At the r2SCAN+SOC level, a neutral Ge vacancy (site 4 of 10) in Ge10Si5C (P1) (32-atom cell) shows a density of states within about 0.4 eV of the Fermi level of 0.124 states/eV per atom.

At the vdW-DF3-opt2 level, a (100) surface slab of YAuCuSi$_{2}$ (about 10 Å thick, with silver in place of the outermost gold) shows a work function of 4.42 eV.

At the optB88-vdW level, IrNi$_{5}$ (#38) shows a density of states within about 0.4 eV of the Fermi level of 1.632 states/eV per atom, a spin polarisation near the Fermi level of -45.16 % and a largest spin moment on one atom of 0.742 μB.

At the DFT-PBEsol level, the (010) face of Ni$_{2}$SeTe$_{2}$ (#2) (10.6 Å thick) shows a density of states within about 0.2 eV of the Fermi level of 0.679 states/eV per atom.

According to DFT-PBEsol, the (110) face of Rb$_{2}$NaCrF$_{6}$ (#225) (8.9 Å thick) has an ionization energy of 4.37 eV.

At the r2SCAN+SOC level, the (10-10) surface of Pt5Al (P-62m) (12.4 Å film) (remark: doubtful: it includes the strain energy of another functional's geometry) shows a surface energy of 2.01 J/m2.

According to mBEEF, a neutral Ir vacancy in ZrIrGa5 (P4/mmm) (28-atom cell, from the pure elements) (remark: doubtful: it includes the strain energy of another functional's geometry) has a formation energy of 2.52 eV.

At the DFT (LDA) level, the (100) face of WMoCr (#129) (6.1 Å thick) shows a work function of 4.33 eV.

At the PET-OMat-S (machine-learned potential) level, Mo2W2Cr9 (R3m) shows a formation energy of 0.09 eV/atom.

According to r2SCAN+D3(BJ)-ATM, the (101) face of L10 VIr (13.1 Å thick) has a work function of 4.54 eV.

According to DFT-r2SCAN, a (11-20) film of Ba2MgAu6Al (about 10 Å thick (on the ordered crystal's own axes), with Ag for the outermost Au) has a work function of 3.72 eV.

According to DFT-PBEsol, Na$_{3}$AgTe$_{4}$O$_{14}$ (#12) has an energy of mixing from Ag2Te2O7 and Na2Te2O7 in the Imma structure of -0.951 meV/atom.